First-principles data

interstitial hydrogen in amorphous indium gallium magnesium oxide (In:Ga:Mg = 1:1:1), E_F − E_CBM = 0, Δμ = 0 with respect to ½H₂ by DD-PBE0 (remark: a learned potential made the glass; not checked against measurements) → standard deviation over samples of the formation energy at the most stable site (charge +1) 0.25 eV, standard deviation over samples of the formation energy at the most stable site (charge -1, counting only the hydride at -1) 0.10 eV
the reaction Si2Cl6* → SiCl2SiCl3* + Cl* on Si-terminated NbSi2(10-12) precovered with 5.2 Br per nm², 1.53 nm² cell by RPBE//rev-vdW-DF2 (remark: DFT didn't follow the whole path; it binds differently on the clean surface) → energy of the transition state less that on the clean surface, both relative to the gas 0.93 eV
otherwise unpassivated GaN(10-10) surface, reaction CH3* + H* → CH4(g) (recombinative desorption) at two top atoms that face each other across a trough (Ga-CH3 and N-H), slab model with a 1.32 nm² lateral cell by r²SCAN+rVV10 → zero-point correction to the activation barrier -0.14 eV, zero-point correction to the reaction energy (to the separated products) -0.07 eV
α-cristobalite SiO2(101) with 4.9 single silanols per nm², band of the O-H stretch of hydrogen-bonded OH bonded to Si (the lower in wavenumber of 2 such; one mode per cell) at the reacting site before the step In-O-H* + HfCl4 → In-O-HfCl3* + HCl (earlier: InMe3 binds at O-H and loses Me as CH4, then H2O replaces the grafted group's Me with OH, releasing CH4 (twice)), 1.6 nm² cell by rev-vdW-DF2 (remark: not checked against measurements) → infrared intensity (per cell, field normal to the surface) 140 km/mol
TiF4 adsorbed on Al-terminated γ-TiAl(110) precovered with 8.8 H per nm², 1.37 nm² cell by r²SCAN+rVV10//rev-vdW-DF2 (remark: the same calculation in rev-vdW-DF2 missed its lab check on clean surfaces; the slab's lower magnetic state isn't used) → adsorption energy (negative if bound) -2.85 eV, change in adsorption energy from the clean surface (positive if weaker) 0.05 eV
WS₂, primary W recoil, 2H, bonded to 6 S, 150-atom periodic cell, 0 K, lattice optimised with r2SCAN+rVV10, PKA direction about 3° off a bond, pointed at that neighbour, 3° from the closest bond, 130° off the c axis, path 0.1 Å from the S atom lying 2.4 Å ahead by r²SCAN molecular dynamics → farthest excursion of the struck atom (after a recoil of 29.7 eV) 4.84 Å
hydrolysis of the Ge-Ge bond in GeH₂(GeH₃)-GeH₃ (a cluster model of germanium) in aqueous solution, in neat water with 6 additional explicit waters, direct route without adduct formation by ωB97M-V/SMD//B3LYP-D4 (remark: this method missed its lab check; no saddle was found, so a constrained structure stands in for it) → Gibbs energy of the first transition state relative to the separated reactants (Ge-O forms and Ge-Ge breaks, 25 °C) 160.3 kJ/mol
O-site vacancy in amorphous quaternary In–W–Zn–O, In:W:Zn = 3:1:2, site average, E_F at the conduction-band edge, referenced to ½O₂ by HSE06 (relaxed in HSE06) (remark: a learned potential made the glass; not checked against measurements; single trapped electrons weren't searched, and may be lower in hybrids; some of its traps are shallow in r2SCAN, and may ionise in a larger cell; at some sites another trap is over 1 eV lower) → formation energy (charge 0) 3.36 eV